Simulation summary

Sn3HfS6Se2 [Cm, #8] was studied in MACE-MPA-0 (machine-learned potential), where its ΔHf equals -0.65 eV per atom.

Within GGA-PBE, ZrHfB2 [P4/mmm, #123] is found to have a V/N of 14.4 Å³/atom.